First-principles data

Compound  Case  Functional  Remark  E_ads of the molecule (negative = bound) [eV]
methyl-functionalized amorphous SiO2 (model of SiOCH) with 2.8 Si-CH3/nm² and 1.4 OH/nm²  tricarbonyl(1,3-cyclohexadiene)ruthenium adsorbed on a full inhibitor layer of bis(dimethylamino)dimethylsilane (bound by SiMe2(NMe2)2 + H* → SiC4H12N* + C2H7N; 0.7 per nm²), 1.45 nm² cell  rev-vdW-DF2//r²SCAN+rVV10  not checked against measurements; one patch of a glass that a learned potential made; the slab may have a lower form  -0.55
Ru(0001) (clean surface)  pentakis(dimethylamido)tantalum adsorbed on a full inhibitor layer of (dimethylamino)trimethylsilane (bound by SiMe3(NMe2) → SiC5H14N* + ½ H2; 1.9 per nm²), 1.57 nm² cell  rev-vdW-DF2//r²SCAN+rVV10  not checked against measurements  -0.54
W(110) (clean surface)  (cyclopentadienyl)tris(dimethylamido)hafnium adsorbed on a full inhibitor layer of 1-hexyne (bound by BuCCH → C6H9* + ½ H2; 5.4 per nm²), 1.48 nm² cell  rev-vdW-DF2//r²SCAN+rVV10  not checked against measurements  -0.53
amorphous Si3N4 with 4.3 F and 4.3 NH per nm²  aniline adsorbed, 1.16 nm² cell  HSE06-D3(BJ)//r²SCAN+rVV10  not checked against measurements; one patch of a glass that a learned potential made; the slab has a lower form  -1.01